{"compound": "wurtzite AlN", "space_group": "P63mc", "system": "vanadium (V, which isn't a vacancy) on Al's site, charge +1, spin 1/2, about Cs symmetry, nucleus: Al with 4 N at 1.88 to 1.92 Å, 3.12 Å from the atom with the most spin", "method": "PBEsol on HSE06 geometries", "remark": "not a gapped ground state in this method; sensitive to the k-mesh; rough, as it's sensitive to the k-mesh; the isotropic part lacks core polarization", "isotropic ²⁷Al HFCC [MHz]": 4.60, "axial part b of the aluminum-27 hyperfine interaction (A∥ = A_iso + 2b) [MHz]": 0.51}
{"compound": "alpha-aluminum(III) oxide", "system": "fluorine on the oxygen site complexed with carbon on the oxygen site, charge +1, spin 1, about C1 symmetry, nucleus: Al with 4 O at 1.80 to 1.91 Å, 1 F at 1.97 Å and 1 C at 2.09 Å, 2.09 Å from the atom with the most spin", "method": "r²SCAN on HSE06 geometries", "remark": "the ground state is unsure; the isotropic part lacks core polarization", "isotropic ²⁷Al HFCC [MHz]": 42.5, "axial part b of the aluminum-27 hyperfine interaction (A∥ = A_iso + 2b) [MHz]": 6.98}